First-principles data

## Sr3Ga2O6 [I4/mmm], (101) surface, ending in GaO over O, from the bulk band edges
r²SCAN results
electron affinity: 2.97 eV

## ZnBe3Te4 [P-43m], interstitial Te
r²SCAN with HSE06 band edges results
remark: further charges may be stable
ZPL position for hole capture by a center of charge -2: 2.18 eV
lattice relaxation energy for hole capture by the -2 charge state: 0.51 eV
average phonon energy for hole capture in charge state -2: 25 meV
crossing-point barrier for nonradiative multiphonon hole capture by the center in charge state -2: 1.36 eV
emission maximum assuming radiative hole capture by a center of charge -2: 1.67 eV
spectral width of the emission at room temperature (h⁺ capture, initial q = -2): 0.40 eV

## Ca$_{2}$HfZrO$_{6}$ [P2$_{1}$/c, no. 14], hole trapped by its own lattice distortion
r²SCAN results
polaron self-trapping energy: 0.66 eV
energy level above the valence band maximum: 1.90 eV
lattice deformation energy: 1.24 eV
hopping energy barrier E$_{hop}$: 0.27 eV

## monoclinic HfO$_{2}$, tantalum substitutional on hafnium complexed with a silicon substitutional on hafnium (Ta$_{Hf}$–Si$_{Hf}$)
HSE results
remark: some electrons of Si_Hf–Ta_Hf(-2) may be the host's own; some electrons of Si_Hf(-2) may be the host's own
binding energy for Si$_{Hf}^{2-}$ + Ta$_{Hf}^{0}$ ⇌ (Si$_{Hf}$-Ta$_{Hf}$)$^{2-}$ (energy released on pairing): 0.11 eV

## monoclinic Ga$_{2}$O$_{3}$, titanium substitutional on gallium complexed with a carbon substitutional on oxygen (Ti$_{Ga}$–C$_{O}$)
HSE results
remark: the host may rearrange around C_O(+2)
binding energy for C$_{O}^{2+}$ + Ti$_{Ga}^{+}$ ⇌ (C$_{O}$-Ti$_{Ga}$)$^{3+}$ (energy released on pairing): -0.58 eV

## CuGePS [R3m, no. 160], fluorine substitutional on sulfur (F$_{S}$), in the growth that favours it most
r²SCAN with HSE06 band edges results
formation energy E$_{f}$ of the defect with charge +1 for a Fermi level at the top of the valence band: 0.69 eV
formation energy E$_{f}$ of the defect with charge -1 for a Fermi level at the top of the valence band: 1.60 eV

## Sr$_{2}$YAlTe$_{5}$ [Cmc2$_{1}$, no. 36], aluminum vacancy (V$_{Al}$)
r²SCAN+rVV10 with HSE06 band edges results
ε(2−/3−) − E$_{v}$: 1.22 eV
E$_{c}$ − ε(2−/3−): 0.54 eV

## MgHg$_{4}$S$_{5}$ [I-4m2, no. 119], sulfur vacancy (V$_{S}$), site 2c at 0 0.5 0.25, in the growth that favours it most
r²SCAN+rVV10 with HSE06 band edges results
remark: further charges may be stable
formation energy (E$_{F}$ = E$_{g}$/2): 0.36 eV